DFT results

## amorphous indium gallium oxide with an atomic In:Ga ratio of 1:2, O atom (bonded to 3 Ga; 3.65 Å from the defect) at an O vacancy (charge +2; the missing O was bonded to 1 In and 2 Ga; nearest metals Ga at 2.1 Å, In at 2.1 Å, Ga at 2.2 Å, Ga at 2.6 Å and Ga at 3.4 Å)
r2SCAN results
remark: not checked against measurements; a learned potential made the glass; includes a lasting rearrangement of the glass; without the cell's charged background, about 0.2 eV higher per unit of positive charge; with the core hole its sign may differ
initial-state chemical shift of the O 1s binding energy from its mean in the defect-free film: 0.48 eV
initial-state O 1s core-level shift (CLS) from the same atom's binding energy in the pristine structure: 0.02 eV